Calculated properties

Calculations on HfMo5 in No. 123 with DFT (PBEsol) yield an elastic tensor component C33 of 389.5 GPa, an elastic tensor component C44 of 96.40 GPa, a directionally averaged bare plasma frequency of 6.445 eV, a basal-plane Drude plasma energy ħω_p of 6.796 eV, a c-axis unscreened plasma energy of 5.678 eV and a mean ρ_0 × λ over crystal directions of 9.051 10⁻¹⁶ Ω m².
Calculations on hafnium lead carbide in No. 194 (-1.5% biaxial strain parallel to (0001)) with N12 yield a volume per atom of 17.1 Å³/atom.
Calculations on Ag2Ru5 in No. 139 with PET-MAD-S 1.6 (machine-learned potential) yield a minimum optical phonon frequency ω_min at the Γ point (imaginary modes negative) of 63.13 cm^-1.
Calculations on CaMg3Bi2N6 in No. 1 with PET-OMAD-S (machine-learned potential) yield a volume per atom of 15.3 Å³/atom.
Calculations on RhCuAl4 in No. 124 with r2SCAN meta-GGA (remark: without LO-TO splitting) yield a highest optical phonon frequency at Γ of 374 cm^-1.
Calculations on Sc3ZrCu2 in No. 123 (-2.4% biaxial strain parallel to (001)) with PET-OMat-S (machine-learned potential) (remark: without LO-TO splitting) yield a highest optical phonon frequency at Γ of 209 cm^-1.
Calculations on TaNi2Ga in P4/mmm (on the lattice of VNi2Ga) with vdW-DF-C09 yield a density of states within about 0.2 eV of the Fermi energy of 0.617 states/eV per atom and a mean magnitude of the group velocity on the Fermi surface of 4.788 10⁵ m/s.
With r2SCAN meta-GGA, we obtain for Ti2VWN2 in P4mm a bulk resistivity × MFP, c direction of 37.10 10⁻¹⁶ Ω m².